Simulation summary

At the r2SCAN meta-GGA level, an O atom (bonded to 1 In and 2 Ga; 2.75 Å from the defect) at an O vacancy holding two H (charge +2; as one H on metal and a hydroxyl; the missing O was bonded to 2 Ga; nearest metals Ga at 1.8 Å, Ga at 2.0 Å, Ga at 2.7 Å, In at 3.3 Å and In at 3.5 Å) in amorphous indium-gallium oxide (1:2 In:Ga) (remark: such values missed their lab check; a learned potential made the glass) shows a quadrupole coupling C_Q of ¹⁷O of 5.36 MHz and a field-gradient asymmetry η of 0.62.

According to LAK on r²SCAN geometries, an O atom (bonded to 2 In and 2 Zn; 3.14 Å from the defect) at an O vacancy holding one H (charge +1; as H on metal; the missing O was bonded to 2 In and 2 Zn; nearest metals Zn at 2.2 Å, Zn at 2.3 Å, In at 2.3 Å, In at 2.6 Å and In at 3.0 Å) in amorphous indium-zinc oxide (2:1 In:Zn) (remark: such values missed their lab check; a learned potential made the glass) has a quadrupole coupling C_Q of ¹⁷O of 1.48 MHz.

At the LAK on r²SCAN geometries level, an O atom (bonded to 2 In and 1 Zn at 1.91 to 2.12 Å) in a-InGaZnO (In:Ga:Zn = 3:1:1) (melt-quench model no. 6, without defects) (remark: such values missed their lab check; a learned potential made the glass) shows a quadrupole coupling C_Q of ¹⁷O of 3.89 MHz.

According to LAK on r²SCAN geometries, an O atom (bonded to 3 Ga; 2.80 Å from the defect) at an O vacancy holding two H (charge 0; as two H on metals; the missing O was bonded to 3 Ga; nearest metals Ga at 1.9 Å, Ga at 2.2 Å, Ga at 2.6 Å, Ga at 2.7 Å and Ga at 2.9 Å) in non-crystalline Ga2O3 (remark: such values missed their lab check; a learned potential made the glass) has a quadrupole coupling C_Q of ¹⁷O of 4.52 MHz.

According to HSE06 on r²SCAN geometries, an O atom (neighbours In at 2.03 Å (which has 4 O), In at 2.04 Å (4 O), In at 2.12 Å (6 O); 1.82 Å from the defect) at an O vacancy (charge +2; the missing O was bonded to 3 In and 1 Ga; nearest metals In at 2.3 Å, Ga at 2.4 Å, In at 2.5 Å, In at 3.2 Å and Ga at 3.5 Å) in amorphous indium-gallium oxide (2:1 In:Ga) (remark: such values missed their lab check; a learned potential made the glass) has a quadrupole coupling C_Q of ¹⁷O of 5.63 MHz and a field-gradient asymmetry η of 0.29.

At the LAK on r²SCAN geometries level, an O atom (bonded to 1 Ga and 2 Zn; 3.89 Å from the defect) at an O vacancy holding two H (charge +2; as one H on metal and a hydroxyl; the missing O was bonded to 2 Ga and 1 Zn; nearest metals Ga at 1.9 Å, Ga at 1.9 Å, Ga at 3.5 Å, Zn at 3.8 Å and Ga at 3.8 Å) in amorphous gallium-zinc oxide (1:1 Ga:Zn) (remark: such values missed their lab check; a learned potential made the glass; includes a lasting rearrangement of the glass) shows a quadrupole coupling C_Q of ¹⁷O of 5.34 MHz.

According to r²SCAN with semicore states, an O atom (bonded to 3 Ga at 1.86 to 1.97 Å) in amorphous gallium-zinc oxide (5:1 Ga:Zn) (melt-quench model no. 3, without defects) (remark: such values missed their lab check; a learned potential made the glass) has a quadrupole coupling C_Q of ¹⁷O of 5.24 MHz.

At the r2SCAN meta-GGA level, an O atom (bonded to 4 In; 2.71 Å from the defect) at an O vacancy holding one H (charge -1; as H on metal; the missing O was bonded to 2 In and 2 Zn; nearest metals In at 2.2 Å, In at 2.3 Å, Zn at 2.4 Å, Ga at 2.9 Å and Zn at 3.0 Å) in a-InGaZnO (In:Ga:Zn = 2:1:3) (remark: such values missed their lab check; a learned potential made the glass; it may ionize in a larger cell; metals trap two of the electrons, and in HSE06 such forms are almost never as stable as charge +1; the sign means little, as η is near 1) shows a quadrupole coupling C_Q of ¹⁷O of 2.27 MHz and a field-gradient asymmetry η of 0.99.

According to LAK on r²SCAN geometries, an O atom (bonded to 3 Zn at 1.87 to 1.92 Å) in amorphous indium-zinc oxide (1:2 In:Zn) (melt-quench model no. 5, without defects) (remark: such values missed their lab check; a learned potential made the glass) has a quadrupole coupling C_Q of ¹⁷O of 2.22 MHz.

At the LAK on r²SCAN geometries level, an O atom (bonded to 3 In and 1 Zn; 3.77 Å from the defect) at interstitial H (charge -1; as a hydroxyl; nearest metals Zn at 2.5 Å, Zn at 2.6 Å, Zn at 2.6 Å, Zn at 2.6 Å and In at 2.7 Å) in a-InGaZnO (In:Ga:Zn = 1:1:2) (remark: such values missed their lab check; a learned potential made the glass; it may ionize in a larger cell; metals trap two of the electrons, and in HSE06 such forms are almost never as stable as charge +1; includes a lasting rearrangement of the glass) shows a quadrupole coupling C_Q of ¹⁷O of 1.69 MHz.

At the HSE06 on r²SCAN geometries level, an O atom (bonded to 2 Ga and 1 Zn; 3.17 Å from the defect) at an O vacancy (charge 0; the missing O was bonded to 2 Ga and 1 Zn; nearest metals Ga at 1.4 Å, Ga at 1.7 Å, Zn at 2.3 Å, Ga at 3.1 Å and Ga at 3.1 Å) in amorphous gallium-zinc oxide (2:1 Ga:Zn) (remark: such values missed their lab check; a learned potential made the glass) shows a quadrupole coupling C_Q of ¹⁷O of 5.09 MHz.

At the r2SCAN meta-GGA level, an O atom (bonded to 3 In; 1.49 Å from the defect) at interstitial H (charge +1; as a hydroxyl; nearest metals Ga at 2.3 Å, In at 2.6 Å, In at 2.7 Å, In at 2.9 Å and In at 2.9 Å) in amorphous In-Ga-Zn oxide (In:Ga:Zn = 2:3:1) (remark: such values missed their lab check; a learned potential made the glass) shows a quadrupole coupling C_Q of ¹⁷O of -4.42 MHz and a field-gradient asymmetry η of 0.53.